Computed values

Task: estimate the PBEsol result for the perovskite modification of PbTiO3 (epitaxial (111) film, misfit strain -2%, P1 symmetry, a ≤ b ≤ c in pseudocubic notation) (remark: not checked against measurements; functionals give different space groups).
Answer: mean Ti polar displacement ⟨u_a⟩ 0.037 Å, mean Ti polar displacement ⟨u_b⟩ 0.154 Å and polar displacement parallel to c averaged over titanium sites 0.185 Å

Q: What does r2SCAN+rVV10 give for rutile TiO2 with 4 Ti replaced by V, plus 1 Ti vacancy, per 16 formula units (most stable of the configurations tested, unstressed C2 structure, axes as in ideal rutile with a ≤ b) (remark: not checked against measurements; functionals disagree on how polar it is; undoped rutile TiO2 comes out much too soft; includes local shifts around the defects)?
A: The mean Ti polar displacement ⟨u_a⟩ is 0.013 Å, the mean Ti polar displacement ⟨u_b⟩ is 0.013 Å and the polar displacement parallel to c averaged over titanium sites is 0.000 Å.

Task: estimate the PBEsol result for perovskite SrTiO3 with 2 Er for Ti and 1 O vacancy in 8 formula units (lowest arrangement found, stress-free, space group P1, pseudocubic axes a ≤ b ≤ c) (remark: not checked against measurements; omits the quantum motion that keeps real SrTiO3 non-polar; includes local shifts around the defects).
Answer: mean Ti polar displacement ⟨u_a⟩ 0.075 Å, mean Ti polar displacement ⟨u_b⟩ 0.017 Å and polar displacement parallel to c averaged over titanium sites 0.077 Å

Task: estimate the LDA result for an anatase-phase TiO2/SiO2 superlattice with (001) interfaces (5 + 1 cation monolayers per repeat, stress-free, C2, a ≤ b along the ideal anatase cell) (remark: not checked against measurements; functionals give different space groups).
Answer: mean Ti polar displacement ⟨u_a⟩ 0.005 Å, mean Ti polar displacement ⟨u_b⟩ 0.005 Å, polar displacement parallel to c averaged over titanium sites 0.000 Å and ionic dipole moment per unit volume from formal charges 0.5 μC/cm2